Calculated properties

compound	symmetry	functional	real part ε1 of the complex permittivity for 633 nm light	ε2 at 633 nm
Ba3P3I2	#62	r2SCAN+rVV10	5.6	0.94
MgZr3Ti	#12	r²SCAN	-3.5	25
Co4Pt5	#139	r²SCAN	-18	27
Sc4GeN3	#194	r²SCAN	-2.3	7.5